Computed values

Q: What does r2SCAN meta-GGA give for SrOs2O6 (P-31m) (biaxially strained by +0.5% in the (0001) plane)?
A: The lattice parameter a is 5.331 Å, the cell parameter along the c axis is 5.092 Å, the mass density is 7.473 g/cm^3, the mean nearest-neighbor separation is 2.015 Å, the min. Os–1NN distance is 1.948 Å and the longest Os–neighbour distance in the first coordination sphere is 1.948 Å.

Q: What does DFT (PBEsol) give for Hf3Ru2Cu (P4/mmm)?
A: The B0 is 182 GPa.

Q: What does r2SCAN meta-GGA give for SiGeN2O (P1) (-0.75% biaxial strain in the (001) plane)?
A: The wavenumber of the lowest-lying optical phonon at the Brillouin zone centre (negative if imaginary) is 151.6 cm⁻¹.

Q: What does DFT (PBEsol) give for BaMnGa2Ge (P4/mmm) (biaxially strained by +1.2% in the (100) plane) (remark: without LO-TO splitting)?
A: The highest phonon wavenumber at q = 0 (without LO–TO splitting) is 328 cm⁻¹.

Q: What does HISS give for zinc-blende CoN (under an applied pressure of 6 GPa)?
A: The volume per atom is 9 Å³/atom.

Task: estimate the CHGNet 0.3.0+D3(BJ) (machine-learned potential) result for stannite Cu2ZnGeSe4 (+5.4% shear, axes [001] and [100]).
Answer: wavenumber of the lowest-lying optical phonon at the Brillouin zone centre (negative if imaginary) 29.10 cm⁻¹

Task: estimate the DFT (PBEsol) result for B7N6Sb (R3m).
Answer: enthalpy of formation -0.7 eV/atom

Task: estimate the HSE06 hybrid DFT result for ordered AlP0.25As0.5Sb0.25 (I-4).
Answer: highest Γ-point phonon frequency of the simulation cell 397.6 cm⁻¹

Q: What does DFT (PBEsol) give for ordered Hg0.375Zn0.625S0.625Se0.375 (P3m1)?
A: The volume per atom is 23 Å³/atom.

Task: estimate the HSE12s result for MgLaCu2 (Fm-3m) (biaxially strained by +3.6% in the (111) plane).
Answer: electronic DOS in a window of about ±0.2 eV centered on the Fermi energy 0.740 states/eV per atom, mean Fermi velocity ⟨vF⟩ 4.139 10⁵ m/s and mean in-plane stress σ∥ (positive = tensile) 2.214 GPa

Q: What does evGW0@r2SCAN give for RbKCdS2 (I-4m2)?
A: The calculated bandgap is 2.5 eV.

Task: estimate the r2SCAN meta-GGA result for ScBiO3 (Cc) (biaxially strained by +1.5% in the (001) plane).
Answer: wavenumber of the lowest-lying optical phonon at the Brillouin zone centre (negative if imaginary) 49.13 cm⁻¹